r²SCAN on HSE06 geometries run on bixbyite In2O3, substitutional C impurity at the O site, charge +3, spin 1/2, about C1 symmetry, nucleus: In with 6 O at 2.13 to 2.20 Å, 6.4 Å from the atom with the most spin (remark: this charge is never the stable one) finished: CQ(¹¹⁵In) = -111 MHz, Voronoi atomic spin population ρ = 0.004 electrons